Computed values

gas-phase reaction e + HfH2 → HfH + H⁺ + 2e by r2SCAN-D4//ωB97X-D3(BJ) (remark: not checked against measurements) → thermochemical threshold energy at 0 K 16.58 eV
electron attachment to an isolated GeH3(OH) molecule with dissociation into neutral GeH3 and the OH⁻ anion by B2GP-PLYP-D3(BJ)//ωB97X-D3(BJ) (remark: not checked against measurements) → thermochemical threshold energy at 0 K 2.51 eV
the gas-phase ion-pair formation e⁻ + TiCpMe2 → TiMe2⁺ + Cp⁻ + e⁻ by B2GP-PLYP-D3(BJ)//ωB97X-D3(BJ) (remark: not checked against measurements) → thermochemical threshold energy at 0 K 9.12 eV
gas-phase dissociative ionization e⁻ + HfCl3(OEt) → HfCl3 + OEt⁺ (rearranged) + 2 e⁻ by r2SCAN-D4//ωB97X-D3(BJ) (remark: not checked against measurements) → thermochemical threshold energy at 0 K 11.62 eV